We ran PBEsol on ZnAlSiN₃ in P2₁ and found that its lowest optical phonon at the zone centre (negative if imaginary) is 151.6 cm⁻¹, its mean electronic relative permittivity is 5.004 and its long-wavelength refractive index (mean over directions) is 2.237.
When Ga2Al2P3Sb in R3m is calculated with LDA, the lowest optical phonon at the zone centre (negative if imaginary) is 48.31 cm⁻¹.
When CaZr₂Pt₃ in P4/mmm is calculated with PBEsol, the lowest optical phonon at the zone centre (negative if imaginary) is 40.71 cm⁻¹.
When B19 TiAu in Pmma (+1% biaxial strain in the (001) plane) is calculated with PET-OMat-S (machine-learned potential), the lowest optical phonon at the zone centre (negative if imaginary) is 67.25 cm⁻¹.
We ran r2SCAN on Zr₆Cr₃Ir₂Pd in Cmmm and found that its lowest optical phonon at the zone centre (negative if imaginary) is 73.09 cm⁻¹.
We ran CHGNet 0.3.0 (machine-learned potential) on Nb₃Ru in Fm3̄m (at 5 GPa) and found that its lowest optical phonon at the zone centre (negative if imaginary) is 67.61 cm⁻¹.
We ran PBEsol on In3GaAl2Sb6 in P-4m2 and found that its lowest optical phonon at the zone centre (negative if imaginary) is 33.06 cm⁻¹, its mean lattice thermal conductivity at 300 K is 10.93 W/(m K), its lattice thermal conductivity across the c axis at 300 K is 12.23 W/(m K), its lattice thermal conductivity along the c axis at 300 K is 8.342 W/(m K) and its mean lattice thermal conductivity at 300 K with a single isotope of each element is 11.00 W/(m K).
We ran PET-MAD-S 1.6 (machine-learned potential) on SrHfSe₃ in P1̄ (on the lattice of BaHfSe3) and found that its lowest optical phonon at the zone centre (negative if imaginary) is 32.60 cm⁻¹.